Calculated properties

According to r²SCAN, an atomically thin sheet of MoTe4Br (+1% in-plane uniaxial strain perpendicular to the shortest lattice vector) has an electron affinity of 3.99 eV.
At the PBEsol level, CoNi3Ge4 (Pm) shows a heat of formation of -0.37 eV per atom.